Q: What does DFT-r2SCAN give for Pd₄Pt₅In₂Sn (#123)?
A: The magnetic moment per atom is 0.0 Bohr magnetons per atom.

Task: estimate the DFT-r2SCAN result for hexagonal YSF.
Answer: magnetic moment per atom 0.0 Bohr magnetons per atom

Q: What does r²SCAN+rVV10 give for Ca₃Tl₂Pb₇H₄ (#123)?
A: The magnetic moment per atom is 0.0 Bohr magnetons per atom.

Task: estimate the r²SCAN+rVV10 result for BaSnP2S6 (P21).
Answer: magnetic moment per atom 0.0 Bohr magnetons per atom

Task: estimate the DFT-r2SCAN result for PtTl (#191).
Answer: magnetic moment per atom 0.0 Bohr magnetons per atom

Task: estimate the DFT-r2SCAN result for TlBAs2 (I-42d).
Answer: magnetic moment per atom 0.0 Bohr magnetons per atom

Task: estimate the r²SCAN+rVV10 result for η-AlF₃.
Answer: magnetic moment per atom 0.0 Bohr magnetons per atom

Q: What does DFT-r2SCAN give for BaHfS₃ (#186)?
A: The magnetic moment per atom is 0.0 Bohr magnetons per atom.

Task: estimate the DFT-r2SCAN result for Sc₂OsZn (#225).
Answer: magnetic moment per atom 0.0 Bohr magnetons per atom

Task: estimate the r²SCAN+rVV10 result for Ba5Ga2Se8 (Cmce).
Answer: magnetic moment per atom 0.0 Bohr magnetons per atom

Q: What does DFT-r2SCAN give for AcRuGe (#129)?
A: The magnetic moment per atom is 0.0 Bohr magnetons per atom.

Task: estimate the DFT-r2SCAN result for ZnAl₂S₄ (#166).
Answer: magnetic moment per atom 0.0 Bohr magnetons per atom

Q: What does DFT-HSE06 give for Cs2TiW3O12 (Cm)?
A: The magnetic moment per atom is 0.0 Bohr magnetons per atom.

Q: What does DFT-r2SCAN give for ScAlF₆ (#149)?
A: The magnetic moment per atom is 0.0 Bohr magnetons per atom.

Task: estimate the r²SCAN+rVV10 result for SrAgI (P-3m1).
Answer: magnetic moment per atom 0.0 Bohr magnetons per atom

Task: estimate the r²SCAN+rVV10 result for RbGeI3 (Pna21).
Answer: magnetic moment per atom 0.0 Bohr magnetons per atom

Q: What does DFT-r2SCAN give for YMgCu₄ (#216)?
A: The magnetic moment per atom is 0.0 Bohr magnetons per atom.

Task: estimate the DFT-HSE06 result for SrLaAlSnO₆ (#146).
Answer: magnetic moment per atom 0.0 Bohr magnetons per atom

Task: estimate the DFT-PBEsol result for KMg2Cd2As3 (P-4m2).
Answer: magnetic moment per atom 0.0 Bohr magnetons per atom

Q: What does DFT-r2SCAN give for V₃Tc₂ (#123)?
A: The magnetic moment per atom is 0.0 Bohr magnetons per atom.

Q: What does r²SCAN+rVV10 give for TiIrGa (#194)?
A: The magnetic moment per atom is 0.0 Bohr magnetons per atom.

Q: What does DFT-r2SCAN give for CaYHg₂ (#225)?
A: The magnetic moment per atom is 0.0 Bohr magnetons per atom.

Task: estimate the r²SCAN+D4 result for Bi₂Sb₂SI₂ (#12).
Answer: magnetic moment per atom 0.0 Bohr magnetons per atom

Task: estimate the DFT-PBEsol result for Sc₂PtZn (#225).
Answer: magnetic moment per atom 0.0 Bohr magnetons per atom